DFT results

Formula  Space group  System  Method  Remark  Result
scandium gallium nitride Sc$_{3}$Ga$_{2}$N$_{5}$  C2/m  (100) facet, film thickness 18.0 Å  r2SCAN meta-GGA  -  IP 4.43 eV
ZrSnS2Se2  P2/m  sheet, 2 layers  LDA (VWN)  doubtful  DOS near E$_{F}$ (about ±0.2 eV) 0.180 states/eV per atom
yttrium silver telluride YAgTe$_{2}$  P$\bar{4}$2$_{1}$m  (100) facet, film thickness 6.9 Å  r2SCAN meta-GGA  -  electron affinity χ 3.95 eV
Mo2S3Se  P3m1  neutral S interstitial, 24-atom cell  PBE+D3(BJ)  -  largest displacement of a host atom 1.503 Å
LiZnSb  F-43m  S substituting for Sb, 1 in 8  r2SCAN meta-GGA  -  lattice parameter a 6.322 Å; average distance from the dopant site to its 8 nearest neighbors 2.636 Å; volumetric strain based on volume per atom -1.020 %
intermetallic PdIn  R$\bar{3}$m  substitutional tin impurity at the indium site, 1 in every 16 substituted  WC  -  DOS near E$_{F}$ (about ±0.4 eV) 0.392 states/eV per atom
InGaSSe  R3m  -  PBE+D3  without LO-TO splitting  highest-frequency Γ mode without LO–TO splitting 302 1/cm
beta-Ge3N4  P63/m  (0001) surface, 4.6 Å film  PBE0@PBE  -  IP 7.29 eV